Simulation summary

AuNbRu (space group Cmcm), neutral antisite Au on the Nb sublattice, 36-atom cell by r²SCAN => avg. 1NN radial relaxation around the defect (+ outward, − inward) 0.017 Å, maximum atomic displacement in the host lattice 0.099 Å
Pb₅S₄Se₂Sn (space group Pm), neutral Pb-site vacancy (site 1 of 5), 24-atom cell by r²SCAN => avg. 1NN radial relaxation around the defect (+ outward, − inward) 0.026 Å
Ba₄BiOP (space group I4mm), neutral antisite Bi on the P sublattice, 35-atom cell by r²SCAN => avg. 1NN radial relaxation around the defect (+ outward, − inward) 0.069 Å, maximum atomic displacement in the host lattice 0.369 Å
CuGaPt₂ (space group I4/mmm), neutral Ga-site vacancy, 32-atom cell by r²SCAN => avg. 1NN radial relaxation around the defect (+ outward, − inward) -0.035 Å, maximum atomic displacement in the host lattice 0.109 Å
N₅NbTa₂V₂ (space group P3m1), neutral antisite Nb on the Ta sublattice (site 2 of 2), 40-atom cell by r²SCAN => avg. 1NN radial relaxation around the defect (+ outward, − inward) 0.011 Å, maximum atomic displacement in the host lattice 0.012 Å
Ti2NbGe2 (space group P4/mbm), neutral Ge vacancy, 40-atom cell by r²SCAN => avg. 1NN radial relaxation around the defect (+ outward, − inward) -0.017 Å, maximum atomic displacement in the host lattice 0.141 Å
SeTe₅Zn₆ (space group Cm), neutral antisite Se on the Te sublattice (site 4 of 5), 36-atom cell by r²SCAN => avg. 1NN radial relaxation around the defect (+ outward, − inward) -0.133 Å, maximum atomic displacement in the host lattice 0.139 Å
Cd₃S₃TeZn (space group P1), neutral Zn-site vacancy (next to 4 S), 32-atom cell by r²SCAN => avg. 1NN radial relaxation around the defect (+ outward, − inward) 0.056 Å, maximum atomic displacement in the host lattice 0.155 Å
AuSn₂Zr₆ (space group P31m), neutral Zr-site vacancy (13-fold site), 27-atom cell by r²SCAN => avg. 1NN radial relaxation around the defect (+ outward, − inward) -0.037 Å, maximum atomic displacement in the host lattice 0.141 Å
SnTi₈ (space group I4/mmm), neutral Ti-site vacancy (next to 2 Sn and 10 Ti), 27-atom cell by r²SCAN => avg. 1NN radial relaxation around the defect (+ outward, − inward) 0.037 Å, maximum atomic displacement in the host lattice 0.209 Å
W2MoSe2Te4 (space group P3m1), neutral Te vacancy (site 4 of 4), 36-atom cell by r²SCAN+rVV10 => avg. 1NN radial relaxation around the defect (+ outward, − inward) -0.189 Å, maximum atomic displacement in the host lattice 0.234 Å
Ge₃Si₁₀Sn (space group R3m), neutral Si-site vacancy (site 4 of 10), 42-atom cell by r²SCAN => avg. 1NN radial relaxation around the defect (+ outward, − inward) -0.491 Å, maximum atomic displacement in the host lattice 2.070 Å